Computed values

bare MgO(100), F atom (bonded to 3 Mg of the surface) of reacted XeF2 (split into Xe (with no bond to the surface) and 2 × F (on Mg)), coverage 0.71 per nm² by r2SCAN+rVV10 (remark: other products may be lower) => d_min(F_ads–Mg_surf) 2.01 angstrom, max. F-Mg bond length (adsorbate-substrate) 2.29 angstrom, Δz above the uppermost heavy atom of the adsorbate-free surface 0.6 angstrom